Simulation summary

According to PBEsol ΔSCF on r2SCAN+rVV10 geometries, a Cl atom (bonded to Ti of the surface; Cl-surface Ti 2.26 Å; one of 2 alike) of reacted GeCl4 (split into Ge (on Si) and 4 × Cl (on Ti)) on bare C54-TiSi2(001) (coverage 0.64 per nm²) (remark: not checked against measurements; the thin slab distorts; the surface is metastable, as it has a lower form; other products may be lower) has a Cl 2p3/2 binding energy shift relative to Cl bonded to Ge in gas-phase GeCl4 (work function of the adsorbate-free surface added) of -4.66 eV.
According to RPBE ΔSCF on r2SCAN+rVV10 geometries, a Cl atom (bonded to 3 W of the surface; one of 4 alike) of reacted SnCl4 (split into Sn (on W) and 4 × Cl (on W)) on bare W(110) surface (coverage 0.88 per nm²) (remark: not checked against measurements; other products may be lower) has a Cl 2p3/2 binding energy shift relative to Cl bonded to Sn in gas-phase SnCl4 (work function of the adsorbate-free surface added) of -1.87 eV.
According to r2SCAN ΔSCF on r2SCAN+rVV10 geometries, a Cl atom (bonded to Mo; 2.4 Å above the adsorbate-free surface's top heavy atom) of intact adsorbed MoOCl4 on bare, unpassivated (-111) surface of the monoclinic polymorph of HfO2 (coverage 0.76 per nm²) (remark: not checked against measurements) has a chemical shift ΔE_b of the chlorine 2p3/2 binding energy relative to chlorine bonded to molybdenum in MoOCl4 vapour of -1.50 eV, a Cl 2p3/2 CLS in the initial-state approximation, relative to Cl bonded to Mo in isolated MoOCl4 molecules of -0.46 eV and a screening contribution to the Cl 2p3/2 binding energy shift with respect to Cl bound to Mo in gaseous MoOCl4 of -1.04 eV.
At the HSE06 ΔSCF on r2SCAN+rVV10 geometries level, a Cl atom (bonded to Mo) of intact adsorbed MoO2Cl2 on bare (111) surface of cubic bixbyite In2O3 (coverage 0.56 per nm²) (remark: not checked against measurements; at best metastable, as a reacted form is lower; less sure, as electrons probably drifted into a level that the hole pulls down) shows a chemical shift ΔE_b of the chlorine 2p3/2 binding energy relative to chlorine bonded to molybdenum in MoO2Cl2 vapour of -2.24 eV.
At the PBEsol ΔSCF on r2SCAN+rVV10 geometries level, a Cl atom (in Cl2MoO2; bonded to Mo; one of 2 alike) of reacted MoO2Cl2 (turned into Cl2FMoO2 (with F from the slab, on F and Sn)) on fluorinated (110) surface of rutile SnO2 with 4.7 terminal and 4.7 bridging F atoms per nm² (coverage 0.78 per nm²) (remark: not checked against measurements; other products may be lower) shows a chemical shift ΔE_b of the chlorine 2p3/2 binding energy relative to chlorine bonded to molybdenum in MoO2Cl2 vapour of -1.86 eV.
At the PBEsol ΔSCF on r2SCAN+rVV10 geometries level, a Cl atom (in Cl2HSi; bonded to Si; accepting an H bond from O; one of 2 alike) of reacted SiHCl3 (split into Cl2HSi (on O) and Cl (on La)) on hydroxylated h-La2O3(0001) with 10.0 OH nm⁻² (coverage 0.83 per nm²) (remark: not checked against measurements; one of several forms of this termination; the surface is metastable, as it has a lower form; other products may be lower; a little less sure, as it converged slowly) shows a chemical shift ΔE_b of the chlorine 2p3/2 binding energy relative to chlorine bonded to silicon in SiHCl3 vapour of -2.61 eV.
At the PBEsol ΔSCF on r2SCAN+rVV10 geometries level, a Cl atom (in Cl3Si; bonded to Si, and to Co of the surface; one of 2 alike) of the adsorbed product of the step SiCl4 → SiCl3* + Cl* on bare Co(0001) surface (coverage 1.19 per nm²) (remark: not checked against measurements; the product may have lower forms) shows a Cl 2p3/2 binding energy shift relative to Cl bonded to Si in gas-phase SiCl4 (work function of the adsorbate-free surface added) of -2.65 eV.
According to PBEsol ΔSCF on r2SCAN+rVV10 geometries, a Cl atom (bonded to C, and to Cu of the surface) of intact adsorbed CH3Cl on bare Cu(111) (coverage 1.14 per nm²) (remark: not checked against measurements) has a Cl 2p3/2 binding energy shift relative to Cl bonded to C in gas-phase CH3Cl (work function of the adsorbate-free surface added) of -1.34 eV.
According to RPBE ΔSCF on r2SCAN+rVV10 geometries, a Cl atom (bonded to W, and to Ir of the surface; one of 4 alike) of intact adsorbed WCl6 on bare Ir(111) surface (coverage 0.98 per nm²) (remark: not checked against measurements; at best metastable, as a reacted form is lower) has a Cl 2p3/2 binding energy shift relative to Cl bonded to W in gas-phase WCl6 (work function of the adsorbate-free surface added) of -1.99 eV.
According to PBEsol ΔSCF on r2SCAN+rVV10 geometries, a Cl atom (in Cl3Si; bonded to Si; Cl-Si 2.07 Å; one of 2 alike) of the adsorbed product of the step Si2Cl6 → SiCl3* + SiCl3* (SiCl3 = trichlorosilyl) on clean (10-10)-oriented AlN surface (coverage 1.08 per nm²) (remark: not checked against measurements; the product may have lower forms) has a chemical shift ΔE_b of the chlorine 2p3/2 binding energy relative to chlorine bonded to silicon in Si2Cl6 vapour of -2.15 eV.
According to r2SCAN ΔSCF on r2SCAN+rVV10 geometries, a Cl atom (in Cl3Si; bonded to Si, and to Zn of the surface; Cl-Si 2.10 Å, Cl-surface Zn 2.56 Å) of the adsorbed product of the step Si2Cl6 → SiCl3* + SiCl3* (SiCl3 = trichlorosilyl) on bare wurtzite ZnO(10-10) (coverage 0.75 per nm²) (remark: not checked against measurements; the product may have lower forms) has a chemical shift ΔE_b of the chlorine 2p3/2 binding energy relative to chlorine bonded to silicon in Si2Cl6 vapour of -0.71 eV, a Cl 2p3/2 CLS in the initial-state approximation, relative to Cl bonded to Si in isolated Si2Cl6 molecules of 0.54 eV and a screening contribution to the Cl 2p3/2 binding energy shift with respect to Cl bound to Si in gaseous Si2Cl6 of -1.25 eV.
According to r2SCAN ΔSCF on r2SCAN+rVV10 geometries, a Cl atom (bonded to 2 Ga of the surface) of reacted Cl2 (split into Cl (on O) and Cl (on Ga)) on β-Ga2O3 (010) surface without adsorbates (coverage 0.73 per nm²) (remark: not checked against measurements; the surface is metastable, as it has a lower form; other products may be lower) has a Cl 2p3/2 core-level shift with respect to Cl bound to another Cl in gaseous Cl2 of -2.40 eV, an initial-state (IS) contribution to the Cl 2p3/2 core-electron binding energy (CEBE) shift from Cl bound to another Cl atom in gaseous Cl2 of -0.38 eV and a screening contribution to the Cl 2p3/2 binding energy shift vs. Cl bonded to Cl in gaseous Cl2 of -2.02 eV.
At the r2SCAN ΔSCF on r2SCAN+rVV10 geometries level, a Cl atom (bonded to Zr of the surface; accepting an H bond from O) of intact adsorbed Si(nPr)Cl3 on hydroxylated m-ZrO2(-111) slab with 4.5 bridge-bonded OH per nm² of surface (coverage 0.75 per nm²) (remark: not checked against measurements; partly dissociated, with a bond stretched by over 18%; at best metastable, as a reacted form is lower; a bond of the surface opens) shows a Cl 2p3/2 core-level shift relative to Cl bonded to Si in gas-phase Si(nPr)Cl3 of -2.98 eV, an initial-state part of the Cl 2p3/2 shift (relative to Cl bonded to Si in gaseous Si(nPr)Cl3) of -1.25 eV and a final-state (screening) part of the Cl 2p3/2 shift (relative to Cl bonded to Si in gaseous Si(nPr)Cl3) of -1.73 eV.
According to r2SCAN ΔSCF on r2SCAN+rVV10 geometries, a Cl atom (bonded to Hf; accepting an H bond from O; one of 2 alike) of intact adsorbed HfCl4 on hydroxylated α-Al2O3(0001), with 5.1 terminal OH and 5.1 bridging OH per nm² (coverage 0.73 per nm²) (remark: not checked against measurements; a bond of the surface opens) has a chemical shift ΔE_b of the chlorine 2p3/2 binding energy relative to chlorine bonded to hafnium in HfCl4 vapour of -1.26 eV, a Cl 2p3/2 CLS in the initial-state approximation, relative to Cl bonded to Hf in isolated HfCl4 molecules of -0.31 eV and a screening contribution to the Cl 2p3/2 binding energy shift with respect to Cl bound to Hf in gaseous HfCl4 of -0.95 eV.
At the all-electron r2SCAN ΔSCF on r2SCAN+rVV10 geometries level, a Cl atom (bonded to Si; one of 6 alike) of gaseous hexachlorodisilane (Si2Cl6) (isolated molecule) shows a chemical shift ΔE_b of the chlorine 2p3/2 binding energy relative to chlorine bonded to hydrogen in HCl vapour of -0.89 eV.
According to PBEsol ΔSCF on r2SCAN+rVV10 geometries, a Cl atom (bonded to P, and to Ru of the surface; one of 2 alike) of intact adsorbed PCl3 on bare Ru(0001) surface (coverage 0.99 per nm²) (remark: not checked against measurements; at best metastable, as a reacted form is lower) has a Cl 2p3/2 binding energy shift relative to Cl bonded to P in gas-phase PCl3 (work function of the adsorbate-free surface added) of -2.21 eV.
At the r2SCAN ΔSCF on r2SCAN+rVV10 geometries level, a Cl atom (bonded to Al of the surface) of the adsorbed product of the step TaCl5 → TaCl4* + Cl* on bare Al(111) surface (coverage 0.91 per nm²) (remark: not checked against measurements; the product may have lower forms) shows a ΔE_B(Cl 2p3/2) + Φ(adsorbate-free surface), relative to the average over 5 Cl bonded to Ta in gaseous TaCl5 of -3.87 eV, an initial-state part of the Cl 2p3/2 shift (relative to Cl bonded to Ta in gaseous TaCl5, a mean over 5 such atoms, after adding the adsorbate-free surface's work function) of -1.89 eV and a final-state (screening) part of the Cl 2p3/2 shift (relative to Cl bonded to Ta in gaseous TaCl5, a mean over 5 such atoms, after adding the adsorbate-free surface's work function) of -1.98 eV.
According to r2SCAN ΔSCF on r2SCAN+rVV10 geometries, a Cl atom (in BCl2; bonded to B; one of 2 alike) of reacted BCl3 (split into BCl2 (on Ge) and Cl (on Si)) on p(2×2) asymmetric-dimer phase of clean Si0.5Ge0.5(100) (coverage 0.82 per nm²) (remark: not checked against measurements; one random arrangement of the alloy; other products may be lower) has a chemical shift ΔE_b of the chlorine 2p3/2 binding energy relative to chlorine bonded to boron in BCl3 vapour of -1.86 eV, a Cl 2p3/2 CLS in the initial-state approximation, relative to Cl bonded to B in isolated BCl3 molecules of 0.10 eV and a screening contribution to the Cl 2p3/2 binding energy shift with respect to Cl bound to B in gaseous BCl3 of -1.96 eV.
According to r2SCAN ΔSCF on r2SCAN+rVV10 geometries, a Cl atom (bonded to Nb, and to Rh of the surface; one of 2 alike) of intact adsorbed NbCl5 on bare Rh(111) surface (coverage 1.01 per nm²) (remark: not checked against measurements; at best metastable, as a reacted form is lower) has a ΔE_B(Cl 2p3/2) + Φ(adsorbate-free surface), relative to the average over 5 Cl bonded to Nb in gaseous NbCl5 of -2.13 eV, an initial-state part of the Cl 2p3/2 shift (relative to Cl bonded to Nb in gaseous NbCl5, a mean over 5 such atoms, after adding the adsorbate-free surface's work function) of 0.35 eV and a final-state (screening) part of the Cl 2p3/2 shift (relative to Cl bonded to Nb in gaseous NbCl5, a mean over 5 such atoms, after adding the adsorbate-free surface's work function) of -2.48 eV.
According to r2SCAN ΔSCF on r2SCAN+rVV10 geometries, a Cl atom (in Cl2In; bonded to In, and to Ta of the surface; one of 2 alike) of reacted InCl3 (split into Cl2In (on Ta) and Cl (on Ta)) on bare cubic TaN(100), distorted (coverage 0.65 per nm²) (remark: not checked against measurements; the thin slab distorts; the surface is metastable, as it has a lower form; the slab is probably too thin, so it may be 0.4 eV off; other products may be lower) has a Cl 2p3/2 binding energy shift relative to Cl bonded to In in gas-phase InCl3 (work function of the adsorbate-free surface added) of -3.92 eV, a Cl 2p3/2 BE shift, initial-state part (adsorbate-free surface WF added, reference: Cl bonded to In in gas-phase InCl3) of -1.52 eV and an electronic relaxation part of the work-function-corrected chlorine 2p3/2 XPS shift vs. Cl attached to In in InCl3 vapour (Φ of the adsorbate-free surface added) of -2.40 eV.